r²SCAN predicts that substitutionally Al-doped MgZnO2 (Pmc21, 6.25% of Mg sites, 1.3×10²¹ cm⁻³) (ordered alloy supercell, periodic charge-neutral doping, pristine r2SCAN lattice constants, SOC not included) (remark: not checked against measurements) has a number of free electrons per dopant of 1.
r²SCAN gives the (10-10) surface of TaN in P-62m (ε-phase structure, 18.0 Å slab, relaxed in the 1×1 cell, cut between atomic planes 1.50 Å apart, with Ta and N outermost on one side and Ta on the other, on the side cut with Ta and N outermost, for the N atom 0.10 Å below the outermost atom) (remark: r2SCAN probably overstates the clean faces' magnetism; may depend on the slab's thickness) an outward displacement from the bulk site of -0.10 Å, a lateral displacement from the bulk site of 0.02 Å, a Bader charge of -1.48 e, a shortest N-Ta distance of 1.913 Å and an atomic magnetic moment of 0.02 μB.
r²SCAN gives interstitial H in amorphous In-Si oxide (In:Si = 14:1) (152-atom sample no. 4) (remark: a learned potential made the glass; not checked against measurements; the RPA puts such levels lower in energy; the trap may ionise in a larger cell) a transition level below conduction band (+1/-1, between each charge's most stable site) of -1.02 eV.
B3LYP-D4/C-PCM predicts that aqueous HF/H3O⁺ cleavage of the B-N bond of the B(NH2)2-NHB(NH2)2 cluster, a model of boron nitride (3 additional explicit water molecules, 1 M preassociated etchant, associative pathway) (remark: this method missed its lab check; probably overstates the barrier, as another protonated group would leave first) has a Gibbs energy rise at 25 °C (between the two points that set ωB97M-V's barrier) of 78.2 kJ/mol.
HSE06 predicts that Au_Si close to the SiO2–Si(001) interface (z = 3.6 Å into Si, with z = 0 at interface 1) (remark: one site in one model; one charge is only metastable) has a transition level above valence band of Si (-1/-2) of 1.38 eV.
HSE06 predicts that F on O's site next to N on O's site in HfO2 in Pca21 (charge +1, spin 1/2, on the O site with 3 Hf at a mean 2.10 Å and the O site with 3 Hf at a mean 2.10 Å, about C1 symmetry, nucleus: Hf with 6 O at 2.03 to 2.28 Å and 1 N at 2.20 Å, 2.2 Å from the atom with the most spin) (remark: the electron may be partly the host's own; the isotropic part lacks core polarization) has an isotropic ¹⁷⁷Hf hyperfine coupling a of -20.4 MHz and an axial ¹⁷⁷Hf hyperfine coupling b (A∥ = a + 2b) of -0.45 MHz.
HSE06 predicts that P on Sb's site in stibnite Sb2S3 in Pnma (on the 4c site with 6 S neighbours at a mean 2.84 Å, with the pure elements as reservoirs) (remark: a lower state may be missing; not checked against measurements) has a formation energy with Fermi level in mid gap of 0.57 eV, a most stable charge with Fermi level in mid gap of 0.00 e, a formation energy with Fermi level at valence band top (charge +2) of -0.44 eV, a formation energy with Fermi level at valence band top (charge 0) of 0.57 eV and a formation energy with Fermi level at valence band top (charge -2) of 3.69 eV.
r²SCAN gives V_O near the GeO2/Ge(110) interface (5.2 Å from interface 1 in a-GeO2, coordinated by 2 Ge) (remark: one site in one model; one charge is only metastable; a charge may be bound only by the small cell; the same calculation in HSE06 missed its lab check) a transition level above valence band of Ge (0/-2) of 0.56 eV.
harmonic transition-state theory on rev-vdW-DF2 predicts that the reaction SiF4* → SiF3* + F* on Si-terminated tetragonal WSi2(112) precovered with 9.6 F per nm² (1.24 nm² cell) (remark: this method missed its lab check on clean surfaces' barriers; the surface itself rearranges; may include a further rebuilding of the surface) has a log10 of the forward rate constant in s⁻¹ (200 °C) of -12.8, a log10 of the forward rate constant in s⁻¹ (300 °C) of -8.6, a log10 of the forward rate constant in s⁻¹ (400 °C) of -5.7 and a log10 of the reaction probability per collision from the gas (300 °C, if the layer doesn't block it) of -21.1.
r2SCAN+rVV10 gives a SrTiO3/CaTiO3 superlattice (perovskite structure, (001) orientation) (1 and 3 cation planes in turn, stress-free, space group Pmc21) (remark: not checked against measurements) a largest displacement of O from its ideal site of 0.45 Å.
r²SCAN predicts that the V_Al defect at the 30° Shockley partial with Al core in AlAs (aluminum arsenide) in F-43m (Burgers vector 1/6⟨112⟩, line along ⟨110⟩, glide plane (111), core structure: glide set, with its core atoms paired along the line, one defect per 16.1 Å of line) has a distance of its best site from the core's centre (charge +1) of 0.6 Å and an excess Voronoi volume of its best site in the clean core (charge +1) of 1.9 %.
PBEsol on HSE06 geometries predicts that Sr substituting for Ga in wurtzite gallium nitride (charge +1, spin 1, about Cs symmetry, nucleus: Ga with 4 N at 1.91 to 1.99 Å, 1.99 Å from the atom with the most spin, mean of 2 alike) (remark: the isotropic part lacks core polarization) has an isotropic ⁶⁹Ga hyperfine coupling a of -27.6 MHz and an axial ⁶⁹Ga hyperfine coupling b (A∥ = a + 2b) of -1.04 MHz.
LDA gives TiO2 in its rutile form ((110) epi film, biaxial strain 0%, SG P42/mnm, ideal rutile axes a ≤ b) (remark: the same calculation in r2SCAN+rVV10 missed its lab check; r2SCAN+rVV10 missed a lab check of how strain shifts anatase's soft mode; undoped rutile TiO2 comes out much too soft) a soft-mode share of the ionic permittivity along a of 0.97 and a soft-mode share of the ionic permittivity along b of 0.97.
HSE06 predicts that Hf on Si's site next to interstitial Cu in alpha-quartz SiO2 in P3221 (charge +2, spin 1/2, about C1 symmetry, nucleus: Si with 4 O at 1.57 to 1.68 Å, 2.77 Å from the atom with the most spin) has a net spin on the atom (in its Voronoi cell) of 0.000 electrons and a net d spin on the atom (in its PAW sphere) of -0.001 electrons.
DD-PBE0 on HSE06 geometries predicts that Si on Al's site next to Si on Al's site in θ-Al2O3 in C2/m (charge +1, spin 1/2, on the Al site with 4 O at a mean 1.77 Å and the Al site with 4 O at a mean 1.77 Å, about Cs symmetry) (remark: this charge is never the stable one) has a net spin on all the Al atoms of 0.04 electrons, a net spin on all the O atoms of 0.41 electrons and a net spin on all the Si atoms of 0.54 electrons.
r2SCAN on HSE06 geometries gives a substitutional Ag impurity in diamond (carbon) (charge +1, spin 1, about C3v symmetry, nucleus: C with 4 C at 1.52 to 1.55 Å, 2.27 Å from the atom with the most spin, mean of 6 alike) (remark: in a test radical the isotropic part was over 25% off the all-electron value) an isotropic ¹³C hyperfine coupling a of 18.2 MHz and an axial ¹³C hyperfine coupling b (A∥ = a + 2b) of 2.46 MHz.
ωB97X-D3(BJ) gives the reactant complex of the gas-phase oxidative addition Ru(CH2CHCH2)2 + CH3CH2I → Ru(CH2CHCH2)2(C2H5)I (singlet) an entropy at 298 K and 1 bar relative to the separated reactants of -170.4 J/(mol K) and a total Hirshfeld charge on the first reactant's atoms of -0.18 e.
ωB97X-D3(BJ) gives the transition state of the gas-phase reaction MoH2Cp2 + SiF(OH)(OSiH3)2 → MoH(OSiF(OSiH3)2)Cp2 + H2 (singlet path; second reactant: a molecular model of a silanol beside a fluoride; surface modeled: silica) a Mo-H distance (breaking bond) of 2.34 Å, a Mo-H Mayer bond order (breaking bond) of 0.23, a H-O distance (breaking bond) of 1.78 Å, a H-O Mayer bond order (breaking bond) of 0.02, a Mo-O distance (forming bond) of 2.76 Å and a Mo-O Mayer bond order (forming bond) of 0.17.
HSE06 gives a F–Si defect pair (F(i)–Si(C)) in 4H-silicon carbide in P63mc (hexagonal C site, spin moment 1 μB in charge state 0 and 0 μB in charge state -1) (remark: one charge is never the lowest (negative U); from an extrapolated curve; such barriers missed their lab check, and real ones can be far lower) a classical capture barrier from the configuration-coordinate curves (hole capture at charge -1) of 0.28 eV.
harmonic transition-state theory on optB88-vdW//rev-vdW-DF2 gives the reaction AlH3(N(CH3)3)* → AlH2(N(CH3)3)* + H* on Al/Co-terminated CoAl(110) precovered with 3.3 PF3 per nm² (simulation cell of 0.91 nm² in the surface plane) (remark: the same calculation in rev-vdW-DF2 missed its lab check on clean surfaces' barriers; may be too fast, as any rise to the separated fragments isn't counted) a log10 of the forward rate constant in s⁻¹ (200 °C) of 12.9, a log10 of the forward rate constant in s⁻¹ (300 °C) of 13.0, a log10 of the forward rate constant in s⁻¹ (400 °C) of 13.0 and a log10 of the reaction probability per collision from the gas (300 °C, if the layer doesn't block it) of 0.0.
r²SCAN gives B at a vacancy trap on the N sublattice of AlTiN2 in I41/amd (remark: not checked against measurements) a log10 of the vacancies per host atom needed to trap half of the B (100 °C) of -83.6, a log10 of the vacancies per host atom needed to trap half of the B (400 °C) of -46.2 and a log10 of the vacancies per host atom needed to trap half of the B (800 °C) of -28.9.
r²SCAN gives a Ga atom (with a share of the trapped electrons; neighbours O at 1.92, 1.93 and 1.94 Å; nearest metal Zn at 2.49 Å; 1.62 Å from the defect) at an O vacancy holding one H (charge -1; as H on metal; the missing O was bonded to 1 Ga and 2 Zn; nearest metals Ga at 1.6 Å, Zn at 1.7 Å, Zn at 2.3 Å, Zn at 3.1 Å and Zn at 3.2 Å) in amorphous In-Ga-Zn oxide (In:Ga:Zn = 1:1:4) (remark: such values missed their lab check; a learned potential made the glass; metals trap two of the electrons, and in HSE06 such forms are almost never as stable as charge +1) a quadrupole coupling C_Q of ⁷¹Ga of -23.3 MHz and a field-gradient asymmetry η of 0.34.
RPBE predicts that a single Cr adatom on clean tetragonal W2N(001) (β-Mo2N structure) (remark: the same calculation in r2SCAN+rVV10 missed its lab check on metal adatoms; the adatom is metastable, as it's lower once it enters or rearranges the surface; the surface is metastable, as it has a lower form) has an adsorption energy from the free atom (negative if bound) of -2.340 eV.
HSE06 on r2SCAN geometries predicts that an O atom (bonded to 1 In, 1 Ga and 2 Zn; to 1 In, 1 Ga and 1 Zn without the defect; 3.98 Å from the defect) at interstitial H (charge +1; as a hydroxyl; nearest metals Ga at 2.5 Å, Ga at 2.5 Å, Zn at 2.9 Å, In at 3.0 Å and In at 3.9 Å) in amorphous In-Ga-Zn oxide (In:Ga:Zn = 1:2:1) (remark: such values missed their lab check; a learned potential made the glass) has a quadrupole coupling C_Q of ¹⁷O of -2.22 MHz.
TASK on r2SCAN geometries gives wz-CdS (P6_3mc) with Ga substituting on 6.25% of the Cd sites, 1.2×10²¹ cm⁻³ (regular array of uncharged dopant atoms, r2SCAN+rVV10-optimized cell of the undoped host, spin-orbit effects omitted) (remark: the same calculation in HSE06 missed its lab check) a computed change in the band gap (undoped host with as many electrons in jellium) of -0.111 eV, a rise of the absorption edge (undoped host with as many electrons in jellium) of 1.225 eV, an optical effective mass (undoped host with as many electrons in jellium) of 0.521 m_e and a unscreened plasma energy (undoped host with as many electrons in jellium) of 1.82 eV.
PBEsol on HSE06 geometries predicts that a Si–O defect pair (Si(Ga)–O(As)) in zincblende gallium arsenide in F-43m (charge -1, spin 1/2, about Cs symmetry, nucleus: Ga with 4 As at 2.46 to 2.48 Å, 4.48 Å from the atom with the most spin, mean of 2 alike) (remark: this charge is never the stable one; not a gapped ground state in this method) has a net spin on the atom (in its Voronoi cell) of 0.022 electrons.
rev-vdW-DF2 gives the band of the twist of CH2 bonded to two Mo and N (one mode per cell) at the reacting site after the step NMe2* → MeN=CH2* + H* (earlier: NMe2 is adsorbed alone) on bare Mo(110) (1.1 nm² cell) (remark: such values missed their lab check in r2SCAN+rVV10; the product may have lower forms) a harmonic wavenumber of 1011 cm-1.
HSE06 (partly with r2SCAN force constants) + T-matrix and Boltzmann transport gives Y on In's site in ZnInGaO4 in R3m (ordered model, neutral, 1e20 defects/cm³) (remark: the same calculation in r2SCAN missed its lab check; the real, disordered material conducts heat much less well) a mean phonon-defect scattering rate from the force-constant change alone (2 THz) of 3.2 ns⁻¹.
r2SCAN+rVV10//rev-vdW-DF2 predicts that CH2C(N)NC(ads) on RuAl(110) with Al/Ru termination (remark: the same calculation in rev-vdW-DF2 missed its lab check; the slab's lower magnetic state isn't used) has a formation energy (against CH4(g), NH3(g) and H2(g)) of 4.58 eV.
PBEsol predicts that substitutional Rh (Ir site) at the 1/2⟨110⟩ dislocation of edge character in Ir (iridium) in Fm-3m (slip vector 1/2⟨110⟩ on (111), line sense along ⟨112⟩, one defect per 9.4 Å of dislocation length) (remark: the same calculation in r2SCAN missed its lab check in other metals) has a binding energy to the dislocation (positive if they attract) of 0.11 eV.
PBEsol on r2SCAN+rVV10 geometries predicts that a shorted capacitor of polar (Pca21) Hf0.5Zr0.5O2 (001) between Si-ended CoSi2(001) electrodes (8 cation planes thick, ordered alloy, fluorite-type CoSi2 strained to fit the film, abrupt single-domain model, polarization counted from cubic fluorite, with 1/2 H added for each outermost cation at its top interface, polarized toward the top interface) (remark: not checked against measurements; the electrode is strained by up to 5.1%; includes any change in the interface's reconstruction) has an energy change from the stoichiometric interface (relative to H2 at 0 K, uncorrected) of 0.35 eV per H added.
rev-vdW-DF2 on r2SCAN+rVV10 geometries gives the reaction Ge-Se + HCl → Ge-Cl + H-Se of one molecule with one Ge-Se bond in amorphous GeSe (at one 2.41 Å bond picked for a low transition state, with the attacked Ge bonded to 1 Se and 3 Ge, and the leaving Se to 2 Ge at an angle of 113° to the bond) (remark: barely checked against measurements; a learned potential made the glass; probably about 0.2 eV too low, to judge by coupled cluster on molecules; the attacked bond doesn't fully break) a transition-state energy (relative to the free gas and the empty glass) of 0.13 eV and an activation barrier (from the molecule's lowest state beside the bond) of 0.69 eV.